ErMn2 in Cmcm, No. 63 by DFT-r2SCAN -> n(Er 5d) per atom summed over filled states 2.4, normalized first moment of the occupied Er 5d projected density of states about E_F -1.71 eV, n(Mn 3d) per atom summed over filled states 5.5, normalized first moment of the occupied Mn 3d projected density of states about E_F -3.23 eV
Li4ZrIrO6 in C2, No. 5 by DFT-r2SCAN -> splitting between the top valence band and the next same-spin band 0.24 eV
Na3BiCr2S6 in C2/m, No. 12 by DFT-HSE06 -> calculated smallest direct gap 1.94 eV, calculated band-gap energy (incl. SOC) 1.80 eV
K3Ca2PaTe6 in C2/m, No. 12 by r2SCAN+rVV10 -> E_form -1.49 eV per atom